formula; symmetry; method; highest piezoelectric coupling k² for thickness-longitudinal vibration [%]; largest d_33 over all crystal orientations [pC/N]; e_33,max [C/m²]; max. clamped-film piezoelectric constant e31,f [C/m²]; g_33,max [mV m/N]; (e31,f²/ε)_max [GPa]
hafnium titanate (HfTiO4); Cmm2, No. 35; r2SCAN meta-GGA; 11.2; 12.4; 3.27; 2.75; 39.2; 27.4